Computed values

SnGeMo2O8 (space group Imm2) by SCAN (remark: not the ground state; doubtful: it includes the strain energy of another functional's geometry) => ΔH$_{mix}$ relative to SnMoO$_4$ (I41md) and GeMoO$_4$ (I41md) 6.585 meV/atom